First-principles data

Formula; Space group; System; Theory; Energy relative to the rutile phase [meV atom⁻¹]
beta-cristobalite silicon(IV) oxide; I4̄2d, No. 122; -; revPBE; -125.9
cassiterite (tin(IV) oxide); -; starting from orthorhombic Pnnm; rev-vdW-DF2; 0.000
fluorite-type germanium oxide; -; -; rigid-ion Morse (force field); 756.6